crystal & symmetry & case & method & result \\
\hline
Th3AsN3 & C2/m & - & r²SCAN & atomic volume 20.7 Å³ per atom \\
Cs3NaPt2Te6 & C2/m & - & r²SCAN+rVV10 & ΔH_f -0.70 eV per atom \\
Sc3CO2 & Fddd & - & r²SCAN & B_0 181 GPa \\
SrLa2O4 & Cmcm & (1 3 0) face & RPBE & C adsorption energy (RPBE) 4.51 eV \\
GdAlTi15Ge15O48 & R3 & - & r²SCAN+U+rVV10 & ΔH_f -2.51 eV per atom \\
Zn2Al & P-3m1 & - & r²SCAN+rVV10 & total magnetic moment per atom 0.00 μ_B/atom \\
ScMo2N3 & R32 & (01-12) face & r²SCAN & γ_surf 2.64 J m⁻² \\
CsHf12B16Bi7 & P3m1 & - & r²SCAN & modulus of elasticity in shear 33 GPa; E-modulus 82 GPa \\